DFT results

| Compound | System | Functional | Remark | Shortest bond length Si-H [Å] | Longest bond length Si-H [Å] | Bond length Si-N [Å] | Height above the adsorbate-free surface's top heavy atom [Å] |
|---|---|---|---|---|---|---|---|
| (001) facet of monoclinic-phase HfO2, fluorinated to 7.6 bridging F per nm² | Si atom (in H6NSi2; bonded to 3 H and N; one of 2 alike) of reacted trisilylamine (split into H6NSi2 (on Hf) and SiH3 (on O)), surface coverage 0.95 nm⁻² | r2SCAN+rVV10 | one of several forms of this termination; the surface is metastable, as it has a lower form; other products may be lower | 1.48 | 1.50 | 1.73 | 1.8 |